Simulation summary

| Formula | Symmetry | System | Functional | Remark | Result |
|---|---|---|---|---|---|
| amorphous Si3N4 film surface with NH2 and NH site densities of 4.3 and 4.3 nm⁻², respectively | - | H2 adsorbed on a full inhibitor layer of HCOOH (bound by HCOOH + NH2* → CHO2* + NH3; 4.3 per nm²), supercell area 1.16 nm², p_gas = 10 Pa | transition-state theory on HSE06-D3(BJ)//r²SCAN+rVV10 | r2SCAN+rVV10 missed its lab check on layers' densities and losses; one patch of a glass that a learned potential made; the slab has a lower form | log10(equilibrium coverage) of the molecularly adsorbed species at 250 °C, as a fraction of sites and with reactions neglected -7.6 |
| the gas-phase dissociative electron attachment e⁻ + TiCl4(OH2) → TiCl3(OH2) + Cl⁻ | - | - | PBE0-D3(BJ)//ωB97X-D3(BJ) | not checked against measurements | E_th (thermochemical, 0 K) -0.31 eV |
| the gas-phase dissociative ionization e⁻ + InH3(OMe2) → InH3⁺ (as loosely held pieces) + Me2O + 2 e⁻ | - | - | ωB97M-V//ωB97X-D3(BJ) | not checked against measurements | E_th (thermochemical, 0 K) 10.22 eV |
| gas-phase dissociative electron attachment e⁻ + Co(CO)(NO)(CNMe) → Co(CO)(CNMe)⁻ + NO | - | CNMe: methyl isocyanide | B2GP-PLYP-D3(BJ)//ωB97X-D3(BJ) | not checked against measurements; a ground state's spin is unsure | E_th (thermochemical, 0 K) 1.26 eV |
| ordered Hf0.5Zr0.5O2 | Cmmm | substitutional C impurity at the O site (C_{O}), at the 4g position coordinated by 1 Hf and 2 Zr atoms, mean bond length 2.10 Å | hybrid DFT (HSE06) | a further charge may be stable | upper limit of the stable charge-state range 4 e; minimum stable charge state -2 e |
| amorphous In-Ga-Zn oxide (In:Ga:Zn = 2:1:2) | - | O atom (bonded to 3 In and 1 Zn at 1.96 to 2.36 Å), defect-free, quenched sample 1 | DFT (r2SCAN) | such values missed their lab check; a learned potential made the glass | ¹⁷O QCC (C_Q) 3.23 MHz; η (EFG) 0.34 |
| gaseous IrO2Br2 | - | name: dibromodioxoiridium | ωB97M-V without VV10//ωB97X-D3(BJ) | - | dipole moment 0.92 D |
| Cu adatom at a close-packed step on Cu(100) with Al at alternate step-edge sites | - | - | r²SCAN+rVV10 | the added element's arrangement is assumed | d_NN(Cu) at the step foot 2.38 Å; net Bader charge at the bottom of the step 0.01 e; absolute Hirshfeld spin magnetic moment at the base of the step 0.00 μ_B |
| gaseous W(CO)4(SMe2) | - | name: tetracarbonyl(dimethyl sulfide)tungsten | binary-encounter-Bethe (BEB) theory on Hartree-Fock orbitals with an ωB97M-V threshold | not checked against measurements; Hartree-Fock's electronic state may differ from DFT's | maximum total EI cross section 25.0 Å²; electron kinetic energy at the ionisation cross-section peak (E_peak) 80 eV |
| gas-phase reaction between RhCl3 and SiH3 yielding RhCl2 and SiH3Cl by abstraction | - | - | PBE0-D3(BJ)//ωB97X-D3(BJ) | the same calculation in ωB97M-V missed its lab check on activation energies; a ground state's spin is unsure | enthalpy of the doublet transition state relative to the separated reactants at 298 K -234.7 kJ/mol |
| non-crystalline In-Ga oxide of metal composition In:Ga = 3:1 | - | O atom (bonded to 2 In and 1 Ga; 3.51 Å from the defect) at an O vacancy holding one H (charge -1; as H on metal; the missing O was bonded to 2 In and 1 Ga; nearest metals In at 2.0 Å, In at 2.0 Å, In at 3.4 Å, In at 3.4 Å and In at 3.5 Å) | HSE06 on r²SCAN geometries | such values missed their lab check; a learned potential made the glass; metals trap two of the electrons, and in HSE06 such forms are almost never as stable as charge +1 | ¹⁷O QCC (C_Q) 5.33 MHz |
| Ga-As bond breaking by H2SO4(aq) in GaAs modeled as a Ga(OH)2(H2O)-AsH2 cluster | - | 3 additional explicit water molecules, 1 M preassociated etchant, incoming ligand binds to the metal first | ωB97M-V/SMD//B3LYP-D4 | this method missed its lab check; the change with temperature is unreliable; the metal has fewer neighbors than in many solids, so may react far more easily than its film; the metal may hold too few waters; ωB97M-V's barriers on metals are below measured ones | ΔG‡ at 80 °C (maximum rise in G from the reactants or any prior on- or off-path minimum) 72.1 kJ/mol; log10 of the reaction rate per bond in 1/s from the Eyring equation at 80 °C with the preassociated etchant complex at 1 M 2.2; ΔG‡ at 160 °C (maximum rise in G from the reactants or any prior on- or off-path minimum) 73.3 kJ/mol; log10 of the reaction rate per bond in 1/s from the Eyring equation at 160 °C with the preassociated etchant complex at 1 M 4.1 |
| silicon | - | vacancy-B pair (V_{Si}–B_{Si}), charge 0, spin 1/2, about Cs symmetry, nucleus: Si with 4 Si at 2.36 Å, 3.81 Å from the atom with the most spin | PBEsol on HSE06 geometries | the isotropic part lacks core polarization | ²⁹Si Fermi contact term -21.6 MHz; anisotropic ²⁹Si hyperfine constant b (A∥ = a + 2b) -3.87 MHz |
| the aqueous conversion of [CuI(H2O)4]⁺ (square pyramidal, doublet) to [CuI(H2O)3]⁺ (square planar, doublet) | - | balanced by liquid water | PBE0-D3(BJ)/SMD//B3LYP-D4 with no outer waters | not checked against measurements | standard Gibbs free energy change at 25 °C 13.5 kJ/mol |
| TiBr3 on the γ-TiAl(110) surface terminated by Al | - | - | detailed balance with unit sticking on optB88-vdW//rev-vdW-DF2 | the same calculation in rev-vdW-DF2 missed its lab check on binding energies | log10(k_des/s⁻¹) at 200 °C -11.5; log10(k_des/s⁻¹) at 300 °C -6.4; log10(k_des/s⁻¹) at 400 °C -2.9 |
| polar orthorhombic (Pca21) ZrO2 with In on 6.25% of the cation sites and compensating vacancies on 1.56% of the O sites | - | (111) film at +2% biaxial strain, one quasi-random Zr30In2O63 cell | r²SCAN+rVV10 | - | V/N_cation 34.80 Å3; avg. polar displacement of anions vs. ideal fluorite lattice sites 0.243 Å; mean in-plane stress (tensile positive) 5.8 GPa |
| gold | Fm-3m | (001)[110] shear loading, all other σ_ij = 0 | RPBE | - | true shear stress at a shear strain of 1.4% 0.29 GPa; true shear stress at a shear strain of 3.5% 0.70 GPa; true shear stress at a shear strain of 7% 1.19 GPa |
| hydroxylated cubic bixbyite Y2O3(111) (3.1 bridging OH/nm²) | - | surface Y atom (bonded to 5 O, and to 2 C of the adsorbate; 1.6 Å below the adsorbate-free surface's top heavy atom) beside the adsorbed product of the step OH* + aniline → NHPh* + H2O, areal coverage of 0.52 per square nanometer | HSE06 ΔSCF on r²SCAN+rVV10 geometries | its lab check passed, but had no case like this; its calibration, in a metal, may not carry over; the product may have lower forms; less sure for a transition metal in a compound | E_B(Y 3d5/2) (adsorbate-free surface E_vac = 0, calibrated to one experimental line) 160.23 eV |
| reaction Ti(N(CH3)2)(NH3)* → Ti(N(CH3)2)(NH2)* + H* on N/Ti-terminated TiN(100) | - | - | r²SCAN+rVV10//rev-vdW-DF2 | this method puts whole depositions too far uphill | reaction energy E_rxn, non-interacting separate adsorbates -1.10 eV |
| Hf-alloyed SrTiO3 perovskite with 1 Hf on the Ti sublattice per 8 formula units | - | stress-free, space group R3 | r²SCAN+rVV10 | not checked against measurements | O-projected weight of the valence band edge 0.98; titanium character of the conduction-band-edge states 0.92; oxygen character of the conduction-band-edge states 0.05 |
| N on O's site in amorphous In-Ga-Zn oxide (In:Ga:Zn = 3:1:2) | - | at an O site originally bonded to Ga at 1.88 Å, Zn at 1.98 Å, In at 2.11 Å, In at 2.27 Å, Fermi level at the conduction band minimum, against ½N2 and ½O2 | DFT (r2SCAN) | a learned potential made the glass; not checked against measurements, and a related check on crystals missed; one site in one model; may include the glass's own relaxation | charged-state formation energy (q = +1) 5.25 eV; charged-state formation energy (q = -1) 3.70 eV |
| gas-phase reaction e + CH3CHF → CH3CH + F⁺ + 2e | - | parent molecule: 1-fluoroethyl radical | CCSD(T)//ωB97X-D3(BJ) | not checked against measurements; a ground state's spin is unsure | E_th (thermochemical, 0 K) 22.48 eV |
| an interstitial N2 molecule in amorphous In-Ga-Zn oxide (In:Ga:Zn = 2:3:1) | - | charge 0, as an N2 molecule, with N bonded to Zn at 2.23 Å, and N bonded to no metal | DFT (r2SCAN) | a learned potential made the glass | r(N–N) 1.099 Å; harmonic frequency of the defect's highest localized mode with the host clamped 2321 cm⁻¹; Bader charge averaged over those N atoms -0.06 e |
| gaseous Si(iBu)F2⁺ | - | singlet, cation of: difluoro(isobutyl)silicon | ωB97X-D3(BJ) | - | stockholder (Hirshfeld) charge on Si 0.75 e; Hirshfeld charge on the isobutyl ligand 0.49 e; net charge on each F atom from Hirshfeld population analysis -0.12 e |